Computed values

Formula	Functional	Log10 of the forward rate constant in s⁻¹ (200 °C, per site at unit coverages)	Log10 of the forward rate constant in s⁻¹ (300 °C, per site at unit coverages)	Log10 of the forward rate constant in s⁻¹ (400 °C, per site at unit coverages)	Log10 of the backward rate constant in s⁻¹ (300 °C, per site at unit coverages)
the reaction cyclo[C(CHC)CCHCHCH]* + O* → cyclo[C(CHC)CCCHCH]* + OH* on Rh(211)	harmonic transition-state theory on RPBE//rev-vdW-DF2	-4.5	-1.5	0.7	-1.8